DFT results

Within r2SCAN meta-GGA, ZrFe4B (space group P6/mmm) is found to have a formation energy of -0.18 eV per atom.

Pt$_{2}$ErSi (space group Pnma) was studied in r2SCAN meta-GGA, where its formation energy equals -1.28 eV per atom.